Calculated properties

Rh$_2$NbTa$_5$ in P-4m2, Ti$_\text{Nb}$, 1 in 4 by HSE06 => DOS within ~0.4 eV of E$_F$ 0.416 states/eV per atom
MgCu8In3 in Cm, Cd substituting for In (next to 12 Cu, 1 In and 3 Mg), 1 in 9 by optB88-vdW => DOS within ~0.4 eV of E$_F$ 0.358 states/eV per atom
SnAg$_7$Au$_3$ in P3m1, Au$_\text{Ag}$[0] (next to 7 Ag, 2 Au and 2 Sn), 33-atom cell by HSE06 => DOS within ~0.4 eV of E$_F$ 0.241 states/eV per atom
NiCo$_4$Si$_{10}$ in I4/mmm by r²SCAN => DOS within ~0.4 eV of E$_F$ 0.277 states/eV per atom
CuAuSr$_2$ in P2$_1$/m, Na$_\text{Sr}$ (next to 3 Au and 4 Cu), 1 in 16 by r2SCAN+SOC => DOS within ~0.4 eV of E$_F$ 0.498 states/eV per atom
Al$_8$NbPt$_6$ in P-31m, far pair by HSE06 => DOS within ~0.4 eV of E$_F$ 0.220 states/eV per atom
Zr$_2$Hf$_3$C$_5$ in I4/mmm, H$_\text{i}$[0], 50-atom cell by r2SCAN+rVV10 => DOS within ~0.4 eV of E$_F$ 0.131 states/eV per atom
MoS$_8$TiW$_2$ in P3m1, neutral W-on-Ti antisite defect, 48-site supercell by r2SCAN+D3(BJ)+SOC => DOS within ~0.4 eV of E$_F$ 0.168 states/eV per atom
cubic perovskite BaNbO3 in Pm-3m, Ta substituting for Nb, 1 in 8 by v2-sregTM (remark: doubtful: the k-mesh, or the interpolation on it, may be too coarse) => DOS within ~0.4 eV of E$_F$ 0.287 states/eV per atom
Al$_4$CuRu$_3$ in Pmmm, v$_\text{Cu}$[0], 32-atom cell by r2SCAN+SOC => DOS within ~0.4 eV of E$_F$ 0.327 states/eV per atom
PdAuIn2 in P4/mmm, Mn substituting for Pd, 1 in 8 by r2SCAN+rVV10 => DOS within ~0.4 eV of E$_F$ 0.282 states/eV per atom, spin polarization ratio near the Fermi energy -10.12 %, net μ$_{spin}$ per cell 3.608 μ_B, maximum atom-resolved spin moment 3.919 μ_B
RuCu3Al6 in P3m1, neutral Cu vacancy (site 3 of 3), 40-atom cell by r²SCAN => DOS within ~0.4 eV of E$_F$ 0.226 states/eV per atom